Computed values

| formula | method | Co partial charge in the first reactant (Hirshfeld scheme) [e] | second reactant's reacting C–I bond length [Å] | Mayer bond order of the reacting C-I bond in the second reactant | Hirshfeld stockholder charge on the C atom where the second reactant reacts [e] |
|---|---|---|---|---|---|
| gas-phase oxidative-addition pathway from CoH(PF3)3 + CH3CH2I to CoH(C2H5)I(PF3)3 | ωB97X-D3(BJ) | -0.18 | 2.13 | 1.03 | -0.08 |